Simulation summary

Crystal & Symmetry & System & Functional & Remark & Result \\
\hline
Sn6SSeTe4 & P-3m1 & Au_{Sn} defect (next to 6 Te), 1 in 18 & PBEsol & - & a 4.314 angstrom; unit cell dimension c 21.01 angstrom; mean dopant-site bond length (CN = 6) 2.971 angstrom; volume change per atom -1.837 % \\
ordered In$_{0.2}$Ga$_{0.8}$P(11$\bar{2}$0) slab & R3m & 7.8 Å film & PBEsol & - & E$_{surf}$ 0.78 J/m2 \\
Ti$_{3}$Ni & Imm2 & nickel-site aluminum (Al$_{\mathrm{Ni}}$), 11.1% Al & HSE03 & - & electronic density of states near the Fermi level (within about 0.4 eV) 0.831 states/eV per atom \\
BaAuGa$_{2}$ & - & slab model of the (001) surface, about 14 Å thick (on the ordered crystal's own axes), with In for the outermost Ga & HSE06 & - & WF 3.75 eV \\
β-CuCNS & P6$_{3}$mc & nitrogen-site oxygen (O$_{\mathrm{N}}$), 1 in 8 & PBEsol & - & substitutional energy 0.43 eV \\
Sc$_{3}$AsS$_{2}$ & P$\bar{3}$m1 & arsenic-site antimony (Sb$_{\mathrm{As}}$), 1 in 4 & r2SCAN & - & electronic density of states near the Fermi level (within about 0.4 eV) 0.442 states/eV per atom \\
TaSi$_{2}$C$_{3}$(100) slab & I$\bar{4}$m2 & 6.3 Å film & MS1 & - & CBM depth below vacuum 3.92 eV \\
TaCuZn$_{2}$(110) slab & P4mm & 4.0 Å film & HSE06 & - & electronic density of states near the Fermi level (within about 0.2 eV) 0.370 states/eV per atom \\
HCoOCl & P6$_{3}$mc & - & HSE06 & - & a 3.374 angstrom; unit cell dimension c 10.53 angstrom; ρ 3.564 g/cm3; average distance from each atom to its closest neighbor 1.633 angstrom; minimum nearest-neighbour distance 0.965 angstrom \\
ScFeAl$_{5}$ & P4/mmm & iron-site nickel (Ni$_{\mathrm{Fe}}$), 1 in 4 & r2SCAN & - & a 4.113 angstrom; unit cell dimension c 6.642 angstrom; mean dopant-site bond length (CN = 8) 2.454 angstrom; volume change per atom -0.043 % \\
AgRh$_{5}$Co$_{6}$Al$_{4}$ & Cm & - & r2SCAN & doubtful: it relaxed to a cell whose proportions differ from the given one's by over 8% & atomic volume 12.9 A^3/atom \\
Cs$_{2}$BiF$_{6}$ & P$\bar{3}$m1 & neutral fluorine self-interstitial (F$_{\mathrm{i}}$), 27-atom cell & HSE06 & doubtful: the average over energy may be far from the value at the Fermi level itself, and can even change the other way & electronic density of states near the Fermi level (within about 0.4 eV) 0.052 states/eV per atom \\
Cd2SSe & Pmmn & (100) surface, 7.8 Å film & PBEsol & - & VBM depth below vacuum 5.11 eV \\
Cd$_{5}$ZnTe$_{6}$(10$\bar{1}$0) slab & P31m & 6.8 Å film & HSEsol & - & VBM depth below vacuum 5.94 eV \\
La$_{3}$CdAlS$_{7}$ & P6$_{3}$ & neutral aluminum self-interstitial (Al$_{\mathrm{i}}$), 24-atom cell, from the pure elements & r²SCAN+SOC & doubtful: it includes the strain energy of another functional's geometry & formation energy E$_{f}$ 2.71 eV \\
RhPt$_{2}$Ni$_{5}$ & I4/mmm & - & PBEsol & - & atomic volume 12.1 A^3/atom \\